## ordered Sn0.5Ge0.25Si0.25 (Pmm2)
PET-OMat-S (machine-learned potential) results
lowest optical phonon at the zone centre (negative if imaginary): 57.63 cm⁻¹

## ordered InP0.6As0.4 (R3m)
PET-OMat-S (machine-learned potential) results
lowest optical phonon at the zone centre (negative if imaginary): 33.62 cm⁻¹

## LaSi2TaO8 (I-4m2), at 5 GPa
SevenNet-0+D3(BJ) (machine-learned potential) results
lowest optical phonon at the zone centre (negative if imaginary): 45.31 cm⁻¹

## GeTe, sheet
PET-OMAD-S (machine-learned potential) results
lowest optical phonon at the zone centre (negative if imaginary): 32.16 cm⁻¹

## zincblende InAs (F-43m), (001) biaxial strain, ε = -2.4%
PBEsol results
lowest optical phonon at the zone centre (negative if imaginary): 220.2 cm⁻¹

## ordered Hg0.5Zn0.5S0.5Se0.5 (P3m1)
Stillinger-Weber (force field) results
lowest optical phonon at the zone centre (negative if imaginary): 39.06 cm⁻¹

## GeSiS2Se2 (C2), -0.5% uniaxial strain along [001]
LDA results
lowest optical phonon at the zone centre (negative if imaginary): 57.15 cm⁻¹
mean electronic relative permittivity: 7.236
long-wavelength refractive index (mean over directions): 2.690

## ZnSiN2 (P21/c)
PET-MAD-S 1.6 (machine-learned potential) results
lowest optical phonon at the zone centre (negative if imaginary): 116.9 cm⁻¹

## ordered Sn0.125Si0.875 (Pm)
PET-OMat-S (machine-learned potential) results
lowest optical phonon at the zone centre (negative if imaginary): 60.05 cm⁻¹

## antifluorite Rb2S (Fm-3m)
PBE results
lowest optical phonon at the zone centre (negative if imaginary): 80.35 cm⁻¹
mean electronic relative permittivity: 3.187

## ordered W0.5Mo0.5SSe (P-6m2), (0001) biaxial strain, ε = +2.4%
GFN1-xTB (tight binding) results
remark: doubtful: it relaxed to a cell whose proportions differ from the given one's by over 8%
lowest optical phonon at the zone centre (negative if imaginary): 22.31 cm⁻¹

## NbSe2Br2 (C2/m), +3.6% (001) biaxial strain, out-of-plane dimension fixed
PBE+D3(BJ) results
lowest optical phonon at the zone centre (negative if imaginary): 48.97 cm⁻¹

## SnGeSi4 (P3m1), -1.5% uniaxial strain along [1-100]
MACE-MPA-0 (machine-learned potential) results
lowest optical phonon at the zone centre (negative if imaginary): 67.31 cm⁻¹

## L12 Pd3Au, (110) biaxial strain, ε = -2%
EAM (force field) results
lowest optical phonon at the zone centre (negative if imaginary): 106.5 cm⁻¹

## MgCaZnO3 (P3m1)
PBEsol results
lowest optical phonon at the zone centre (negative if imaginary): 58.09 cm⁻¹
mean electronic relative permittivity: 3.813

## ordered Zr0.25Ti1.75N (Amm2), [001] axis strained uniaxially by -3%
PET-MAD-S 1.6 (machine-learned potential) results
lowest optical phonon at the zone centre (negative if imaginary): 117.9 cm⁻¹

## Sr2NbTiO6 (P4/mmm)
MACE-MPA-0 (machine-learned potential) results
lowest optical phonon at the zone centre (negative if imaginary): 72.72 cm⁻¹

## Ba3ZrSn2O9 (P-3m1)
r2SCAN results
lowest optical phonon at the zone centre (negative if imaginary): 99.24 cm⁻¹

## NiCu2 (I4/mmm), (001) biaxial strain, ε = +1.6%
LDA results
lowest optical phonon at the zone centre (negative if imaginary): 178.5 cm⁻¹

## In4Al2N3Sb3 (Cm)
SevenNet-l3i5 (machine-learned potential) results
lowest optical phonon at the zone centre (negative if imaginary): 23.19 cm⁻¹

## half-Heusler YNiBi
SevenNet-l3i5 (machine-learned potential) results
lowest optical phonon at the zone centre (negative if imaginary): 120.5 cm⁻¹

## LiAg2Sb (Fm-3m)
PBE results
lowest optical phonon at the zone centre (negative if imaginary): 76.20 cm⁻¹

## MoTa2 (P-3m1)
PBE results
lowest optical phonon at the zone centre (negative if imaginary): 120.7 cm⁻¹

## ordered InSe0.5S0.5 (R3m), at 4 GPa
PBE+D3(BJ) results
lowest optical phonon at the zone centre (negative if imaginary): 44.32 cm⁻¹

## TiCu (C2/m)
EAM (force field) results
remark: doubtful: it relaxed to a cell whose proportions differ from the given one's by over 8%
lowest optical phonon at the zone centre (negative if imaginary): -47.37 cm⁻¹

## NbP (P-6m2), (0001) biaxial strain, ε = +0.5%
PBEsol results
lowest optical phonon at the zone centre (negative if imaginary): 342.2 cm⁻¹

## Fe2N3 (P-3m1)
PBEsol results
lowest optical phonon at the zone centre (negative if imaginary): 177.5 cm⁻¹

## ordered LiTa0.5Nb0.5O3 (C2)
SevenNet-l3i5 (machine-learned potential) results
lowest optical phonon at the zone centre (negative if imaginary): 60.81 cm⁻¹

## Zr3In2Ga3 (P-6m2)
PET-OMat-S (machine-learned potential) results
lowest optical phonon at the zone centre (negative if imaginary): 45.64 cm⁻¹

## GaAlBi2 (P3m1), -2.4% uniaxial strain along [0001]
PBE results
lowest optical phonon at the zone centre (negative if imaginary): 25.01 cm⁻¹

## MnFeGa (P63/mmc)
MACE-MPA-0 (machine-learned potential) results
lowest optical phonon at the zone centre (negative if imaginary): -77.81 cm⁻¹

## Ti2CO2 (I-4m2), at 9 GPa
PBEsol results
lowest optical phonon at the zone centre (negative if imaginary): 132.8 cm⁻¹